Simulation summary

[RPBE] Mg diffusion along the Σ11 [1-10] symmetric tilt boundary with a (113) boundary plane in fcc Rh (remark: the same calculation in r2SCAN missed its lab check): ΔE_seg (reference: most stable solute site in bulk Rh, negative = segregation favored) = -0.21 eV
[RPBE] diffusion of Si along the coincidence interface between Rh(111) and N-terminated TiN(111), matched at 16:13 surface cells, rotated by 13.9°, TiN strained by -0.4% and -0.4% (remark: the same calculation in r2SCAN missed its lab check; an idealized interface): ΔE_seg (reference: most stable solute site in bulk Rh, negative = segregation favored) = -0.21 eV